{"formula": "non-crystalline InGaZnO4", "case": "O atom (neighbours Ga at 1.90 Å (which has 5 O), Ga at 1.91 Å (5 O), In at 2.16 Å (6 O), In at 2.26 Å (6 O)), quenched, defect-free, sample ID 8, 1 eV broadening applied, energy calibrant: measured ZnO peak", "xc": "r²SCAN with a full core hole", "remark": "such values missed their lab check; a learned potential made the glass", "rising-edge energy at 0.25 Mb in the O K-edge absorption spectrum [eV]": 532.44, "center of gravity of the O K-edge absorption from 528 to 548 eV [eV]": 539.15, "O K-edge XANES peak energy (peak 1 of 2) [eV]": 534.3, "E_peak (O K-edge XAS, 2nd of 2 peaks) [eV]": 540.7}
{"formula": "alpha-quartz SiO2", "sg": "P3221", "case": "C on O's site next to interstitial Cu, charge +1, spin 1, about C1 symmetry, nucleus: Si with 3 O at 1.61 to 1.62 Å and 1 C at 1.79 Å, 1.79 Å from the atom with the most spin", "xc": "r²SCAN on HSE06 geometries", "remark": "the ground state is unsure", "Voronoi atomic spin population ρ [electrons]": 0.027}
{"formula": "Pt(MeCp)Me3 adsorbed on hydroxylated monoclinic HfO2(-111), with 2.3 terminal OH and 2.3 bridging OH per nm²", "case": "molecular adsorbate, areal density 0.76 nm⁻²", "xc": "r²SCAN+rVV10", "remark": "not checked against measurements", "E_ad (negative values indicate attraction to the surface) [eV]": -1.03}
{"formula": "atomic Cl/Ru(10-10), clean surface", "case": "coverage of 1.09 × 10¹⁴ cm⁻²", "xc": "rev-vdW-DF2", "min. d(Cl–Ru), adsorbate Cl to surface Ru [Å]": 2.39}
{"formula": "H–Si(111) (one H on each surface Si)", "case": "ordered monolayer of the alkyne C10H18 (Si-H* + R-C≡CH → Si-CH=CHR*, R = octyl), surface density 3.91 molecules per nm², 2 in each cell", "xc": "rev-vdW-DF2", "remark": "this kind of calculation missed its lab check; such tilts were far too large", "mean tilt angle θ of the tails relative to the surface normal [degrees]": 48.5}